Crystal, System, Functional, Remark, net magnetic moment μ [μB per atom]
β-RbCrCl3, "(100) surface plane, slab thickness = 18.0 Å", r²SCAN+rVV10, not the ground state, 0.80